cubic Cu-Co-Ga compound Cu2CoGa in F-43m | r2SCAN + spin-orbit coupling | cobalt orbital moment m_orb for S ∥ c 0.064 μ_B | Co orbital moment for magnetization along the a axis 0.064 μ_B
rhombohedral Tl4La3PuS8 (thallium lanthanum plutonium sulfide) in R-3m | r2SCAN+rVV10 | mean atomic volume 28.4 Å^3/atom
tetragonal La-Mg compound La8Mg in I4/mmm | r²SCAN | 5d orbital population per La atom (occupied states) 2.4 | La 5d-band center vs. EF (occupied states) -0.90 eV | 4f orbital population per La atom (occupied states) 0.1 | La 4f-band center vs. EF (occupied states) -0.56 eV
monoclinic Sr2Ti2O5 (strontium titanium oxide) in Cc | r2SCAN+U | spontaneous magnetization 0.18 T